{"formula": "Ca3GaAsO3", "sg": "P6_3/mmc, hexagonal", "xc": "r2SCAN meta-GGA", "electron effective mass m* [m_e]": 0.21}
{"formula": "barium iron tantalate", "sg": "Fm-3m, cubic", "case": "using the Ba2AlTaO6 cell parameters", "xc": "r2SCAN meta-GGA", "remark": "without LO-TO splitting", "highest-frequency Γ mode without LO–TO splitting [cm-1]": 846}